r²SCAN+U gives Sr2FeAlO6 (#225) an electronic DOS at the Fermi energy of 0.065 per eV per atom.
r2SCAN meta-GGA predicts that Zr3Fe8In (#160) has an electronic DOS at the Fermi energy of 0.65 per eV per atom.
r2SCAN meta-GGA predicts that Zr2Pd9Sb (#123) has an electronic DOS at the Fermi energy of 0.30 per eV per atom.
r2SCAN meta-GGA predicts that MoCr4Ru (#216) has an electronic DOS at the Fermi energy of 0.97 per eV per atom.
r²SCAN+rVV10 predicts that InMo6Te6 (#12) has an electronic DOS at the Fermi energy of 0.39 per eV per atom.
r2SCAN meta-GGA gives Ti3Fe4Ge4 (#71) an electronic DOS at the Fermi energy of 0.53 per eV per atom.
r2SCAN meta-GGA gives CaRhPdAs2 (#119) an electronic DOS at the Fermi energy of 0.75 per eV per atom.
r2SCAN meta-GGA predicts that Nb2Fe3Si (#194) has an electronic DOS at the Fermi energy of 0.94 per eV per atom.